Simulation summary

According to r2SCAN+rVV10, Pt(001) on LiNbO3(11−20) (lithium niobate structure) has an interfacial separation of 1.82 angstrom.
According to r2SCAN+rVV10, Fm-3m ScS(100) on Cmcm InVO4(001) (remark: this method failed a lab check: work of separation) has a W_sep of 1.93 J/m².
According to r2SCAN+rVV10, Co(10-10) [P63/mmc] grown on ThNi2(10-11) [P6/mmm], fit 3 has a W_sep of 3.35 J/m², a smallest cross-interface atomic separation of 2.35 angstrom and a contact potential difference Φ(film) − Φ(substrate) of 1.47 eV.
According to r2SCAN+rVV10, Cu(111) [Fm-3m] grown on Ca2AsI(0001) [R-3m] has a smallest cross-interface atomic separation of 2.71 angstrom and an interface dipole of 1.01 eV.
At the DD-r2SCANH with spin-orbit coupling level, CuBe2GaS4 (I-42m, no. 121) shows a calculated band gap of 3.71 eV.
At the r2SCAN+rVV10 level, PdTe(10-10) [P63/mmc] grown on AlGaAs2(100) [P-4m2] [zincblende (110)] shows a smallest cross-interface atomic separation of 2.55 angstrom and an interface dipole of 0.101 eV.
According to r2SCAN+rVV10, Pd3B(001) [Pnma] grown on Rh(110) [Fm-3m] has a W_sep of 3.62 J/m², a smallest cross-interface atomic separation of 2.10 angstrom and a contact potential difference Φ(film) − Φ(substrate) of 0.453 eV.
At the r2SCAN+rVV10 level, Ag(111) [Fm-3m] grown on Ag2BaGeS4(110) [I-42m], fit 3 (remark: this method failed a lab check: work of separation) shows a W_sep of 1.02 J/m².
According to r2SCAN+rVV10, YH2(110) [Fm-3m] grown on Ba2ZrO4(110) [I4/mmm] (remark: this method failed a lab check: work of separation) has a W_sep of 1.29 J/m².
According to r2SCAN+rVV10, Al(100) [Fm-3m] grown on Pd3P2S8(0001) [P-3m1] has a smallest cross-interface atomic separation of 2.44 angstrom and an interface dipole of -0.584 eV.
At the r2SCAN+rVV10 with HSE06 band edges level, HgCdTe2(100) [P-4m2] [zincblende (110)] grown on Ba2HfS4(001) [I4/mmm] shows a valence band lineup (film measured from the substrate) of 1.05 eV and a conduction band lineup (film measured from the substrate) of -0.144 eV.
At the r2SCAN+rVV10 with HSE06 band edges level, Rb2PtC2(11-20) [P-3m1] grown on Ca4P2O(101) [I4/mmm] shows a valence band lineup (film measured from the substrate) of -0.0734 eV and a conduction band lineup (film measured from the substrate) of -0.621 eV.